Calculated properties

We ran vdW-DF2 on orthorhombic H$_{5}$AsCl$_{2}$ [Imm2, No. 44] and found that its lowest optical phonon at the zone centre (negative if imaginary) is 39.93 cm⁻¹.